First-principles data

crystal & space group & functional & remark & mixing energy relative to Zn4TeSe2S and Cd4TeSe2S in the P-42m structure [meV atom⁻¹] \\
\hline
Cd2 S1 Se2 Te1 Zn2 & P2, no. 3 & PBE+D3 & doubtful: it includes the strain energy of another functional's geometry & 11.37 \\